Calculated properties

| compound | space group | theory | result |
|---|---|---|---|
| orthorhombic AuIn2Ni2Sn | Cmmm, No. 65 | r²SCAN | density of states within about 0.2 eV of the Fermi level 0.484 states/eV per atom |
| hexagonal MoS2Te2Zr | P-6m2, No. 187 | rev-vdW-DF2 | formation energy -0.90 eV/atom |